At the vdW-DF level, a (1 0 0)-oriented CaNi2In2 surface (I4/mmm, #139) (t_film = 6.5 Å) shows an electron work function of 3.73 eV.
At the HSE06 level, a hafnium substitutional on tantalum (Hf_Ta) in TaWCr2 (P4/mmm, #123) (x_Hf = 12.5%) shows an average DOS within approximately ±0.4 eV of the Fermi level of 0.549 states/eV per atom.
According to r2SCAN, Pb substituting for Al in Y3Zn9Al2 (C2/m) (1 in 4) has an average DOS within approximately ±0.4 eV of the Fermi level of 0.403 states/eV per atom.
According to rev-vdW-DF2, a gallium substitutional on nickel (Ga_Ni) in PdNiGe (P4/nmm, #129) (x_Ga = 12.5%) has an average DOS within approximately ±0.4 eV of the Fermi level of 0.439 states/eV per atom.
According to PBEsol, a film with its surfaces parallel to the (11-20) planes of ScTlGeCl6 (thickness: approx. 10 Å, indexing: ordered cell, substitution: F for outermost Cl) has a CBM depth below vacuum of 3.41 eV.
According to r2SCAN, BaSrPd2Te2 (Pc, #7) has an average electron effective mass of 0.26 mₑ.
At the PET-OMAD-S (machine-learned potential) level, a (1 0 0)-oriented TiVW surface (P4/nmm, #129) (t_film = 9.3 Å) shows a γ_surf of 2.63 J/m2.
According to r2SCAN, a potassium substitutional on strontium (K_Sr) in Sr2H3NO6 (P-62m, #189) (substituted fraction x = 1/4) has a total spin magnetic moment of the cell of 1 μB and a largest on-site spin moment of 0.070 μB.
According to LDA, a (1 1 0)-oriented Ru2AuAl3 surface (P4/mmm, #123) (t_film = 8.7 Å) has an electron work function of 5.08 eV.
According to HSE12+SOC, the (11-20) surface of Nb3VN4 (P3m1) (7.8 Å film) has an average DOS within approximately ±0.2 eV of the Fermi level of 0.139 states/eV per atom.
At the PBEsol level, a film with its surfaces parallel to the (100) planes of WRh2Cu (approximately 8 Å in thickness, {110}-oriented in the parent tetragonal frame, cobalt in place of the outermost copper) shows an electron work function of 4.97 eV.
According to r2SCAN, a (1 0 0)-oriented Rh2Ge surface (Pnma, #62) (t_film = 5.4 Å) has an electron work function of 4.78 eV.